Calculated properties

WVSeTe3 (space group P3m1, #156) by r2SCAN+rVV10 (remark: doubtful: it includes the strain energy of another functional's geometry) -> formation enthalpy -0.34 eV/atom
Li7TaO6 (space group R3, #146) by GGA-PBE (remark: doubtful: it includes the strain energy of another functional's geometry) -> formation enthalpy -2.20 eV/atom